Calculated properties

Crystal & Case & Theory & Remark & Activation barrier with respect to the separately adsorbed reactants [eV] \\
\hline
the reaction cyclo[C(CHCH3)CHCHCHCH]* + O* → cyclo[C(CHCH2)CHCHCHCH]* + OH* on Ru(10-11) & - & optB88-vdW//rev-vdW-DF2 & the same calculation in rev-vdW-DF2 missed its lab check & 1.28 \\
elementary step MoBr2* + H* → MoBr* + HBr* on Mo(321) & - & optB88-vdW//rev-vdW-DF2 & the same calculation in rev-vdW-DF2 missed its lab check; the path may rise further; only an estimate, as no saddle converged & 3.28 \\
Langmuir–Hinshelwood step cyclo[CCCH2CH2CCHCH2CH2](a) + O(a) → cyclo[CCCH2CH2CCCH2CH2](a) + OH(a) over Ir(211) & - & r2SCAN+rVV10//rev-vdW-DF2 & the same calculation in rev-vdW-DF2 missed its lab check; a much lower path may exist & 2.17 \\
reaction Rh(acac)(CO)2* + O* → Rh(acac)(CO)* + CO2* on Rh(111) precovered with 5.1 O per nm² & 1.57 nm² cell, acac: acetylacetonate & rev-vdW-DF2 & this method missed its lab check on clean surfaces' barriers; the barrier may be too low, as DFT didn't follow the whole path; DFT didn't follow the whole path & 1.36 \\